Crystal & Space group & Case & Method & Remark & Result \\
\hline
single interstitial P atom in a-WSi₂ & - & relaxed from the largest voids, mean over sites & r2SCAN & a learned potential made the glass & Bader charge of P (at the easiest hop's saddle) -1.15 e; Bader volume of P (at the easiest hop's saddle) 17.4 Å³; magnetic moment of P (at the easiest hop's saddle) 0 μB; distance from P to its nearest atom (at the easiest hop's saddle) 2.27 Å \\
4H-silicon carbide & P6₃mc & Ti-for-Si substitution neighboring a P-for-Si substitution, 4H polytype, charge +1, on the Si site with 4 C at 1.88 to 1.89 Å, atom: P with 4 C at 1.78 to 1.83 Å, part of the defect & r2SCAN & - & Bader charge of P (ground state) 2.39 e \\
pristine ruthenium (0001) substrate & - & P atom (bonded to 3 O and C) of intact adsorbed BuPO3H2, coverage 0.63 per nm² & r2SCAN on r2SCAN+rVV10 geometries & - & Bader charge of P (ground state) 3.46 e; Bader charge of P (with the core hole, counting its charge) 2.74 e; adsorbate's gain of Bader electrons with the core hole (which overstates the charge transfer) 0.41 \\
cubic tantalum metal & Im3̄m & interstitial P (Pᵢ) diffusion, at the highest saddle for diffusion in three dimensions, P next to 8 Ta & r2SCAN & - & Bader charge of P -1.56 e; Bader volume of P 16.6 Å³ \\
P substituted at the Zr position in non-crystalline Ni₅₀Zr₅₀ & - & mean over sites & r2SCAN & a learned potential made the glass & Bader charge of P -1.10 e; Bader volume of P 18.6 Å³; magnetic moment of P 0 μB; distance from P to its nearest atom 2.27 Å \\